r2SCAN+U predicts that KTl2CeCl6 [P21/c] has a Ce–Cl nearest-neighbor distance of 2.77 Å, a K–Cl nearest-neighbor distance of 3.08 Å and a Tl–Cl nearest-neighbor distance of 3.13 Å.
r²SCAN gives MgRhF6 [R-3] a Rh–F nearest-neighbor distance of 1.91 Å and a Mg–F nearest-neighbor distance of 1.99 Å.